Crystal, Case, Theory, Remark, Result
Si(110) surface with all other surface sites capped by H, "reaction C2H4(g) → C2H4* (addition to dangling bonds; one C atom bonds to each site) at two top atoms that face each other across a trough (bare Si and bare Si), 1.25 nm² cell", HSE06-D3(BJ)//r²SCAN+rVV10, not checked against measurements, "energy of reaction, from isolated reactants to product -3.06 eV"
amorphous-phase As₂Se₃, "reaction As-Se + NH3 → As-NH2 + H-Se of one molecule with one As-Se bond, at one 2.42 Å bond picked as typical, with the attacked As bonded to 3 Se, and the leaving Se to 2 As at an angle of 100° to the bond", r²SCAN on r²SCAN+rVV10 geometries, the same calculation in r2SCAN+rVV10 missed its lab check on reaction energies; a learned potential made the glass, "net reaction energy E_rxn (reference: molecule in vacuum and empty glass matrix, negative values favorable) 1.50 eV"
reaction between adsorbed Al(CH₃CH(CH₂)CH₃)3Br and adsorbed TaBr₄ that yields adsorbed Al(CH₃CH(CH₂)CH₃)2Br and adsorbed Ta(CH₃CH(CH₂)CH₃)Br₄ on the Al-terminated (110) surface of Al₃Ta, -, RPBE//rev-vdW-DF2, this method puts whole depositions too far uphill, "reaction energy relative to isolated adsorbed species, without coadsorbate interactions 0.90 eV"
"phosphosilicate glass (P/Si molar ratio 0.125, simulated as Si₃₂P₄O₇₄)", "reaction P-O + CH3OH → P-OCH3 + H-O of one molecule with one P-O bond, at one 1.59 Å bond picked for a low product, with the attacked P bonded to 4 O, and the leaving O to 2 P at an angle of 132° to the bond", r²SCAN+rVV10, this method missed its lab check on reaction energies; the glass is a bond-switching model, "net reaction energy E_rxn (reference: molecule in vacuum and empty glass matrix, negative values favorable) -0.93 eV"
conversion of cyclo[C(CH₃)N(CH₃)SiN(CH₃)]* into SiN(C(CH₃)(NCH₃))(CH₃)* on cobalt(0001), -, optB88-vdW//rev-vdW-DF2, not checked against measurements, "reaction energy relative to isolated adsorbed species, without coadsorbate interactions -0.06 eV"
amorphous AlN, "reaction Al-N + CH3OH → Al-OCH3 + H-N of one molecule with one Al-N bond, at one 1.89 Å bond picked as typical, with the attacked Al bonded to 4 N, and the leaving N to 4 Al at angles of 100°, 121° and 122° to the bond", rev-vdW-DF2 on r²SCAN+rVV10 geometries, the same calculation in r2SCAN+rVV10 missed its lab check on reaction energies; a learned potential made the glass; other bonds change too; the search is unsure in glasses with a metal; the molecule falls apart with no barrier; the attacked bond doesn't fully break, "net reaction energy E_rxn (reference: molecule in vacuum and empty glass matrix, negative values favorable) 5.17 eV"
Mo(NH₃)(PF₃)₄* → Mo(NH₃)(PF₃)₃* + PF₃* on the Mo/N-terminated β-Mo₂N(001) surface, -, rev-vdW-DF2, this method puts whole depositions too far uphill, "reaction energy relative to isolated adsorbed species, without coadsorbate interactions -1.23 eV"
dissociation of adsorbed AlH(acac) into adsorbed AlH and adsorbed acetylacetonate on the (111) surface of Pt, acac: acetylacetonate, optB88-vdW//rev-vdW-DF2, this method puts whole depositions too far uphill; a pose with a barely broken bond is lower, "reaction energy relative to isolated adsorbed species, without coadsorbate interactions 1.31 eV"
"SiBr₂N(CH₃)₂(ads) → SiBrN(CH₃)₂(ads) + Br(ads) on C54-TiSi₂(131) (Si/Ti termination, a < b < c)", -, r²SCAN+rVV10//rev-vdW-DF2, not checked against measurements; a bond is so stretched that an adsorbate may be little more than its pieces; a pose with a barely broken bond is lower, "reaction energy relative to isolated adsorbed species, without coadsorbate interactions -0.60 eV"
CHCHCHCCHCH(ads) → CHCHCCHCCH(ads) + H(ads) on the Rh(100) surface, -, rev-vdW-DF2, not checked against measurements, "reaction energy relative to isolated adsorbed species, without coadsorbate interactions -0.26 eV"
"Si0.5Ge0.5(100)-(2×1), with one Cl on each dimer atom", "etch step (*Si)GeCl3 + H(g) → *Si• + GeHCl3(g) (H• breaking the last Ge-Si back bond, from the Ge side; once the site has reacted with 2 Cl2), at a site with one Ge that starts bonded to Cl at 2.18, Cl at 2.18, Cl at 2.20, Cl at 2.77 and Si at 2.53 Å, whose 2.53 Å bond breaks, 1.22 nm² cell", HSE06-D3(BJ)//r²SCAN+rVV10, not checked against measurements; includes the strain of a crowded layer; may include the relief of strain in an etched pit; one random arrangement of the alloy; other bonds change too, energy of reaction for infinitely separated reactants and products -3.41 eV
the reaction CH2CCHC* → CHCCHC* + H* on Ir(100), -, optB88-vdW//rev-vdW-DF2, not checked against measurements, "reaction energy relative to isolated adsorbed species, without coadsorbate interactions -0.53 eV"